Computed values

Formula, Space group, System, Functional, Cleavage energy [J/m²]
trigonal NbS2, #164, "free-standing 2D crystal, layer number N = 1", PBE+D3(BJ), 0.6
monoclinic BaPbSn2F8, #12, "free-standing 2D crystal, layer number N = 1", rev-vdW-DF2, 0.3